Calculated properties

Task: estimate the HSE result for near-interface B_Si–H complex in SiO2/Si(001) model 3 (1.8 Å into the Si from interface 1) (remark: one site in one model; the passivant doesn't stay bonded at the defect; its depth differs with its charge).
Answer: M_tot (spin) for charge state 0 0.00 μB

Task: estimate the HSE result for N_O near the a-HfO2/a-InGaZn4O7 interface (6.5 Å into the amorphous InGaZn4O7 from interface 2, at a site bonded to 1 Ga + 1 In + 2 Zn) (remark: one site in one model).
Answer: M_tot (spin) for charge state +2 1 μB, minimum bond length at the N atom (N–O bond), charge state +2 1.312 Å, Q(N) from IAO analysis, charge state +2 -0.31 e and Hirshfeld spin on the main spin-bearing atom, N, q = +2 0.59 μB

Q: What does HSE give for Si-site V near the boundary between SiO2 and polar-face 4H-SiC (1.3 Å into the 4H-SiC from interface 2, the C face, (000-1), of 4H-SiC against SiO2, at a site bonded to 4 C) (remark: one site in one model)?
A: The M_tot (spin) for charge state +1 is 0.00 μB, the minimum bond length at the V atom (V–C bond), charge state +1 is 1.903 Å and the Q(V) from IAO analysis, charge state +1 is 1.22 e.

Q: What does HSE give for the O interstitial near the interfaces of a HfO2/SiO2/Si(110) gate stack (0.9 Å into the amorphous SiO2 from interface 3, the second interface of SiO2 with HfO2, bonded to 1 Hf + 1 O + 1 Si at charge 0, bonded to 1 Hf + 1 Si at charge -2) (remark: one site in one model)?
A: The M_tot (spin) for charge state -2 is 0.00 μB, the minimum bond length at the O atom (O–Si bond), charge state -2 is 1.784 Å and the Q(O) from IAO analysis, charge state -2 is -0.79 e.

Q: What does HSE06+D3(BJ) give for substitutional S on the O site near the interface of amorphous HfO2 on monolayer WS2 (6.0 Å into the amorphous HfO2 from interface 1, at a site bonded to 3 Hf) (remark: one site in one model)?
A: The M_tot (spin) for charge state +1 is 1 μB, the minimum bond length at the S atom (S–Hf bond), charge state +1 is 2.497 Å, the Q(S) from IAO analysis, charge state +1 is -0.12 e and the Hirshfeld spin on the main spin-bearing atom, S, q = +1 is 0.60 μB.

Q: What does HSE give for defect complex of an oxygen vacancy and an added fluorine atom near the a-HfO2/a-SiO2 heterointerface (5.5 Å into the amorphous SiO2 from interface 1) (remark: one site in one model)?
A: The M_tot (spin) for charge state +1 is 0.00 μB, the minimum bond length at the F atom (F–Si bond), charge state +1 is 1.687 Å and the Q(F) from IAO analysis, charge state +1 is -0.44 e.

Q: What does HSE give for an Al vacancy near the interface of pseudomorphic Al0.25Ga0.75N on GaN(0001) (1.6 Å into the Al0.25Ga0.75N from interface 1, the Ga face, (0001), of GaN against Al0.25Ga0.75N, at a site bonded to 4 N) (remark: one site in one model)?
A: The M_tot (spin) for charge state -1 is 2 μB, the shortest N–N internuclear distance across the vacancy with defect charge q = -1 is 3.45 Å and the Hirshfeld spin on the main spin-bearing atom, N, q = -1 is 0.74 μB.

Q: What does HSE give for oxygen vacancy (V_O) close to the interface between amorphous La2O3 and amorphous SiO2 (4.0 Å into the amorphous La2O3 from interface 2, at a site bonded to 4 La) (remark: one site in one model)?
A: The M_tot (spin) for charge state -1 is 1 μB, the shortest La–La internuclear distance across the vacancy with defect charge q = -1 is 3.80 Å and the Hirshfeld spin on the main spin-bearing atom, La, q = -1 is 0.34 μB.

Q: What does HSE give for Zr-site Co in free-standing 1T-ZrS2 single layer (remark: such sites, shapes and spins missed their lab check)?
A: The overall spin moment when the charge is +2 is 1 μB, the nearest-neighbour Co–S distance in charge state +2 is 2.27 Å, the Bader net charge on cobalt in charge state +2 is 0.93 e, the overall spin moment when the charge is +1 is 2 μB, the nearest-neighbour Co–S distance in charge state +1 is 2.22 Å and the Bader net charge on cobalt in charge state +1 is 0.96 e.

Q: What does HSE give for a Si vacancy near the Al2O3/Si(001) interface (8.6 Å into the Si from interface 2, the lower (001) face of Si against Al2O3, at a site bonded to 4 Si) (remark: one site in one model)?
A: The M_tot (spin) for charge state -1 is 1 μB, the shortest Si–Si internuclear distance across the vacancy with defect charge q = -1 is 2.73 Å and the Hirshfeld spin on the main spin-bearing atom, Si, q = -1 is 0.44 μB.

Task: estimate the HSE result for an Al vacancy near the pseudomorphic Al0.5Ga0.5N/GaN(0001) interface (1.6 Å into the Al0.5Ga0.5N from interface 1, the Ga face, (0001), of GaN against Al0.5Ga0.5N, at a site bonded to 4 N) (remark: one site in one model).
Answer: M_tot (spin) for charge state -3 0.00 μB and shortest N–N internuclear distance across the vacancy with defect charge q = -3 3.53 Å

Q: What does HSE06+D3(BJ) give for Cl replacing a dangling-bond O with a single Al back bond near the interface between amorphous Al2O3 and monolayer WSe2 (1.2 Å into the amorphous Al2O3 from interface 2) (remark: one site in one model)?
A: The M_tot (spin) for charge state 0 is 0.00 μB, the minimum bond length at the Cl atom (Cl–Al bond), charge state 0 is 2.130 Å and the Q(Cl) from IAO analysis, charge state 0 is -0.32 e.

Q: What does HSE give for N_O near the a-Al2O3/a-InGa3Zn2O8 interface (0.2 Å into the amorphous InGa3Zn2O8 from interface 1, at a site bonded to 1 Al + 1 Ga + 1 Zn) (remark: one site in one model)?
A: The M_tot (spin) for charge state +3 is 2 μB, the minimum bond length at the N atom (N–O bond), charge state +3 is 1.233 Å, the Q(N) from IAO analysis, charge state +3 is -0.25 e and the Hirshfeld spin on the main spin-bearing atom, N, q = +3 is 1.05 μB.

Q: What does HSE give for a missing oxygen atom with 2 added hydrogen atoms near the interface of SiO2 with the polar faces of GaN (1.4 Å into the amorphous SiO2 from interface 2, the N face, (000-1), of GaN against SiO2) (remark: one site in one model; the passivant doesn't stay bonded at the defect)?
A: The M_tot (spin) for charge state +4 is 0.00 μB.

Task: estimate the HSE result for a near-interface O interstitial at Al2O3 on GaN(0001) (5.4 Å into the GaN from interface 2, the N face, (000-1), of GaN against Al2O3, bonded to 4 Ga at charge +2, bonded to 2 Ga + 1 N at charge 0) (remark: one site in one model; the defect moves or rebonds away from this site).
Answer: M_tot (spin) for charge state +1 1 μB, minimum bond length at the O atom (O–Ga bond), charge state +1 2.001 Å, Q(O) from IAO analysis, charge state +1 -0.70 e and Hirshfeld spin on the main spin-bearing atom, N, q = +1 0.53 μB

Q: What does HSE give for an O vacancy with 2 N in place of 2 O beside it near the interface of amorphous Al2O3 on amorphous InGaZnO4 (5.1 Å into the amorphous Al2O3 from interface 1) (remark: one site in one model; the defect moves or rebonds away from this site)?
A: The M_tot (spin) for charge state +6 is 0.00 μB.

Q: What does HSE give for a Si vacancy near the Si3N4/Si(001) interface (9.3 Å into the Si from interface 1, at a site bonded to 4 Si) (remark: one site in one model)?
A: The M_tot (spin) for charge state +1 is 1 μB, the shortest Si–Si internuclear distance across the vacancy with defect charge q = +1 is 2.87 Å and the Hirshfeld spin on the main spin-bearing atom, Si, q = +1 is 0.48 μB.

Task: estimate the HSE result for an adjacent in-plane (O_Te)2 pair in free-standing monolayer 2H-MoTe2 (remark: such sites, shapes and spins missed their lab check).
Answer: overall spin moment when the charge is +1 1 μB and overall spin moment when the charge is 0 0.0 μB

Q: What does HSE give for substitutional tungsten (W_Ga) with additional hydrogen near the a-SiO2/a-InGaZnO4 heterointerface (0.3 Å into the amorphous InGaZnO4 from interface 1) (remark: one site in one model; the passivant doesn't stay bonded at the defect; its depth differs with its charge)?
A: The M_tot (spin) for charge state +4 is 0.00 μB.

Task: estimate the HSE06+D3(BJ) result for a complex of one oxygen vacancy and 2 hydrogen atoms near the interface of amorphous HfO2 on single-layer MoS2 (1.1 Å into the amorphous HfO2 from interface 1) (remark: one site in one model; the passivant doesn't stay bonded at the defect; the defect moves or rebonds away from this site).
Answer: M_tot (spin) for charge state +4 0.00 μB

Task: estimate the RPBE-D3(0) on r2SCAN+rVV10 geometries result for a single Si atom on free-standing nanoporous graphene (one hexagon of six C atoms removed, 6 pore-edge atoms substituted by O) (at the transition state for passing through) (remark: bonds of the sheet break open).
Answer: total magnetization 1.98 μB

Q: What does HSE give for interstitial H near the interface of amorphous Al2O3 on ZnO(11-20) (2.3 Å into the ZnO from interface 1, bonded to 1 O at charge +1, bonded to 2 Zn at charge -1) (remark: one site in one model)?
A: The M_tot (spin) for charge state 0 is 1 μB, the minimum bond length at the H atom (H–Zn bond), charge state 0 is 1.923 Å, the Q(H) from IAO analysis, charge state 0 is -0.16 e and the Hirshfeld spin on the main spin-bearing atom, H, q = 0 is 0.38 μB.

Task: estimate the HSE result for Fe_Pd in free-standing monolayer penta-PdSe2 (remark: such sites, shapes and spins missed their lab check).
Answer: overall spin moment when the charge is -1 3 μB, nearest-neighbour Fe–Se distance in charge state -1 2.48 Å and Bader net charge on iron in charge state -1 0.84 e

Task: estimate the HSE result for a Ge vacancy near the interface of SiO2 on Si0.5Ge0.5(001) strained to Si (3.3 Å into the Si0.5Ge0.5 from interface 2, at a site bonded to 2 Ge + 2 Si) (remark: one site in one model).
Answer: M_tot (spin) for charge state 0 0.00 μB and minimum Si-Ge distance across the vacancy (q = 0) 3.03 Å

Q: What does HSE give for V_In close to the interface of HfO2 and In-terminated InAs(001) (1.0 Å into the InAs from interface 2, the lower cation-terminated (001) face of InAs against HfO2, at a site bonded to 2 As + 2 O) (remark: one site in one model)?
A: The M_tot (spin) for charge state -3 is 0.00 μB and the minimum O-As distance across the vacancy (q = -3) is 2.87 Å.

Q: What does HSE give for O interstitial near the amorphous ZrO2/amorphous SiO2 interface (0.6 Å into the amorphous ZrO2 from interface 1, bonded to 2 O at charge +2, bonded to 2 Si + 1 Zr at charge -2) (remark: one site in one model; the defect moves or rebonds away from this site; its depth differs with its charge)?
A: The M_tot (spin) for charge state -1 is 1 μB, the minimum bond length at the O atom (O–Si bond), charge state -1 is 1.672 Å, the Q(O) from IAO analysis, charge state -1 is -0.88 e and the Hirshfeld spin on the main spin-bearing atom, O, q = -1 is 0.76 μB.

Q: What does HSE06+D3(BJ) give for V_O near the a-Al2O3/1L-MoS2 interface (2.1 Å into the amorphous Al2O3 from interface 1, at a site bonded to 3 Al) (remark: one site in one model)?
A: The M_tot (spin) for charge state +1 is 1 μB, the shortest Al–Al internuclear distance across the vacancy with defect charge q = +1 is 3.31 Å and the Hirshfeld spin on the main spin-bearing atom, Al, q = +1 is 0.40 μB.

Task: estimate the HSE result for V_Ga near the HfO2/GaN(0001) interface (1.6 Å into the GaN from interface 2, the N face, (000-1), of GaN against HfO2, at a site bonded to 4 N) (remark: one site in one model).
Answer: M_tot (spin) for charge state -1 0.00 μB and shortest N–N internuclear distance across the vacancy with defect charge q = -1 1.44 Å

Q: What does HSE give for a Si vacancy near the interface of a pseudomorphically strained Si layer on Si0.75Ge0.25(001) (7.6 Å into the Si0.75Ge0.25 from interface 1, at a site bonded to 1 Ge + 3 Si) (remark: one site in one model)?
A: The M_tot (spin) for charge state +2 is 0.00 μB and the minimum Si-Ge distance across the vacancy (q = +2) is 3.72 Å.

Q: What does HSE give for a near-interface O interstitial at Al2O3 on Al0.25Ga0.75N(0001) (3.8 Å into the amorphous Al2O3 from interface 1, the Ga face, (0001), of Al0.25Ga0.75N against Al2O3, bonded to 2 Al + 1 O at charge 0, bonded to 3 Al at charge -2) (remark: one site in one model)?
A: The M_tot (spin) for charge state 0 is 0.00 μB, the distance from the O atom to its nearest bonded neighbour, O, charge state 0 is 1.456 Å and the Q(O) from IAO analysis, charge state 0 is -0.43 e.

Task: estimate the HSE result for an O vacancy with added 2 H near the interface of amorphous SiO2 on β-Ga2O3(-201) (1.0 Å into the β-Ga2O3 from interface 1) (remark: one site in one model; the passivant doesn't stay bonded at the defect; the defect moves or rebonds away from this site; its depth differs with its charge).
Answer: M_tot (spin) for charge state +3 1 μB and Hirshfeld spin on the main spin-bearing atom, Ga, q = +3 0.57 μB

Q: What does HSE give for V_O near the orthorhombic HfO2(100)/amorphous Al2O3 interface (5.8 Å into the orthorhombic HfO2 from interface 2, at a site bonded to 3 Hf) (remark: one site in one model)?
A: The M_tot (spin) for charge state +2 is 0.00 μB and the shortest Hf–Hf internuclear distance across the vacancy with defect charge q = +2 is 3.81 Å.